Simulation summary

trigonal Zn2Hg4Se5Te in P3m1, #156 (under biaxial strain of +1% in the (10-10) plane) was studied in r²SCAN, where its lattice constant c equals 21.57 Å, its density ρ equals 7.092 g/cm^3, its mean nearest-neighbour distance equals 2.597 Å, its shortest bond length from Te to its first coordination sphere equals 2.670 Å, its longest center-to-vertex distance in the Te coordination polyhedron equals 2.794 Å and its out-of-plane strain ε⊥ for the (10-10) orientation equals -1.146 %. monoclinic SrSbAs2 in C2/m, #12 was studied in r²SCAN+D3(BJ) (remark: doubtful: the gap is so narrow that the bands may be inverted), where its hole effective mass (harmonic mean over directions) equals 0.404 m₀. orthorhombic ZrTiGe2O8 in C222, #21 was studied in r²SCANh, where its calculated minimum direct band gap equals 4.124 eV. Within PET-OMat-S (machine-learned potential), CaCuO2 in P4/mmm (+0.8% biaxial strain in the (110) plane) is found to have a strain energy of 1.241 meV atom⁻¹ and an avg. in-plane stress (+ = tension) of 2.029 GPa.